Computed values

We ran MACE-MPA-0 (machine-learned potential) on ordered Ca₃Sn₀.₇₅Si₀.₂₅O (Im3̄m) and found that its transverse elastic wave velocity in the polycrystal is 3.585 km/s and its θ_D^el is 416.1 K.